Computed values

When BiSeTe in C2/m is calculated with r2SCAN+rVV10, the theoretical band gap is 0.37 eV.